r2SCAN gives triclinic Ag2LiInBr2Cl4 in P1 (remark: without LO-TO splitting) a top zone-centre optical mode of 256 1/cm.